Computed values

a-Al<sub>2</sub>O<sub>3</sub> with OH coverage of 7.2 nm⁻², surface Al atom (bonded to 4 O, and to C of the adsorbate; 1.5 Å below the adsorbate-free surface's top heavy atom) beside reacted ZnEt2 (split into C2H5Zn (on O) and C2H5 (on Al)), adsorbed at an areal density of 0.45/nm²
functional: HSE06 ΔSCF on r2SCAN+rVV10 geometries
remark: its lab check passed, but had no case like this; one small patch, and a learned potential made the glass; the surface is metastable, as it has a lower form; its calibration, in a metal, may not carry over; other products may be lower
core-level Al 2p3/2 binding energy (from the vacuum level of the adsorbate-free surface, calibrated to one measured line): 78.85 eV